At the SCAN level, the (110) surface plane of rock-salt tantalum(IV) carbide (Fm3̄m) (14.3 Å thick) shows a work function φ of 4.09 eV. Experiment gives TaC (Fm-3m) a work function of 3.8 eV.

According to MACE-MPA-0+D3(BJ) (machine-learned potential), a neutral O monovacancy (site 2 of 8) in ordered Hf₀.₂₅Zr₀.₂₅Ti₀.₅O₂ (Cm) (36-atom supercell, referenced to the pure elements) has a formation energy E_f of 5.60 eV.